amorphous-phase InGaZnO4, O atom (bonded to 3 In; 3.67 Å from the defect) at an O vacancy holding two H (charge +2; as one H on metal and a hydroxyl; the missing O was bonded to 2 In, 1 Ga and 1 Zn; nearest metals Ga at 2.0 Å, In at 2.2 Å, Zn at 2.5 Å, In at 2.5 Å and Zn at 3.2 Å) by LAK on r2SCAN geometries (remark: such values missed their lab check; a learned potential made the glass) => oxygen-17 quadrupolar coupling C_Q 4.99 MHz